First-principles data

With GGA-PBE, we obtain for an As_Ge center in hexagonal CaGaGe (P6_3/mmc, No. 194) (substitution level 1/12) (remark: doubtful: it includes the strain energy of another functional's geometry) a substitution energy of -0.19 eV.
With GGA-PBE, we obtain for the (11-20) surface of Co2GaAl2 (P3m1) (6.0 Å film) (remark: doubtful: it includes the strain energy of another functional's geometry) a surface energy of 1.77 J/m².
With GGA-PBE, we obtain for hexagonal CrTaSe4 (P-6m2, No. 187) (remark: doubtful) a density of states within about 0.4 eV of the Fermi level of 0.468 states/eV per atom.
With GGA-PBE, we obtain for monoclinic In2Te2S (Cm, No. 8) a formation energy of -0.36 eV per atom.